Calculated properties

[r²SCAN] NiPt4 (I4/m): calculated bandgap = 0.00 eV
[r²SCAN] Ca2NdFeO6 (Pc), (010) surface (remark: 4f levels left out): VBM depth below vacuum = 5.25 eV
[r²SCAN] Hf2Mn3Ir (R-3m): E_FM − E_min (minimum over collinear and non-collinear orders) = 78 meV per magnetic atom
[r²SCAN] TmNiGa (Pnma): crystallographic density D_x = 9.66 g/cm^3, E_hull (compound itself excluded from the hull) = -36 meV/atom, DOS(E_F) = 0.54 per eV per atom